Simulation summary

Formula & Space group & measured & Theory & Remark & Formation energy [eV per atom] \\
\hline
cesium sodium vanadium oxide (CsNa2VO4) & I-42m & - & RPA@r2SCAN & doubtful: it includes the strain energy of another functional's geometry & -2.3 \\
CaAuP & P-6m2 & - & r2SCAN meta-GGA & - & -1.0 \\
chromium ruthenium zinc nitride (CrRu2ZnN) & P4/mmm & - & SevenNet-0 (machine-learned potential) & - & -0.1 \\
ditantalum pentoxide (Ta2O5) & Cmmm & Ta2O5 (β): formation enthalpy -489 kcal/mol (powder, 298.15 K, combustion bomb calorimetry) & SCAN & doubtful: it includes the strain energy of another functional's geometry & -3.1 \\
NbSn2S5Se & P3m1 & - & HSE06 hybrid DFT & doubtful: it includes the strain energy of another functional's geometry & -0.6 \\
L10 CoPd & - & - & PET-OMat-S (machine-learned potential) & - & 0.1 \\
lithium barium niobium oxide (LiBa4Nb3O12) & Im-3m & - & r2SCAN meta-GGA & - & -3.2 \\
Co4Pt5Ni & P2/m & - & r2SCAN meta-GGA & doubtful: it includes the strain energy of another functional's geometry & -0.1 \\
Ag2Sn5 & C2/m & - & AM05 & - & 0.1 \\
vanadium molybdenum telluride (V2MoTe6) & C2/m & - & rVV10 & - & -0.2 \\
calcium iron platinum silicide (CaFePtSi2) & I-4m2 & - & OFR2 & doubtful: it includes the strain energy of another functional's geometry & -0.7 \\
Sc5Ga3N8 & Cmmm & - & RPA@r2SCAN & - & -1.3 \\
La6Bi3PTe2 & C2/m & - & PET-MAD-S 1.6 (machine-learned potential) & - & -1.6 \\
lead zinc telluride (PbZnTe2) & P4/mmm & - & DFT (PBEsol) & - & -0.1 \\
intermetallic Ag2Zn5Al & Pbam & - & r2SCAN meta-GGA & - & 0.0 \\
PdCuAsSeS & Cmc21 & - & r2SCAN meta-GGA & - & -0.4 \\